Simulation summary

A substitutional Re impurity at the W site paired with a substitutional P impurity at the Se site in 2H-WSe2 (2H polytype, at the measured lattice, charge 0) was studied in DFT (r2SCAN) (remark: such values missed their lab check, which had only other elements), where its initial-state W 4f core-level shift (CLS) in binding energy vs. pristine bulk, mean over 2 atoms 2.6 Å from the defect centre equals -0.17 eV, its initial-state Se 3d core-level shift (CLS) in binding energy vs. pristine bulk, mean over 3 atoms 2.6 Å from the defect centre equals 0.20 eV, its mean Se 3d BE shift vs. defect-free bulk in the initial-state approximation (2 atoms 3.5 Å from the defect centre, lower-valued of 2 groups at this distance) equals -0.03 eV, its initial-state Se 3d core-level binding energy shift relative to the pristine crystal, averaged over 2 atoms at 3.5 Å from the defect center (higher value of 2 inequivalent site types at that distance) equals 0.20 eV, its initial-state W 4f core-level shift (CLS) in binding energy vs. pristine bulk, mean over 2 atoms 3.5 Å from the defect centre equals 0.10 eV and its initial-state Se 3d core-level shift (CLS) in binding energy vs. pristine bulk, mean over 2 atoms 4.2 Å from the defect centre equals -0.06 eV.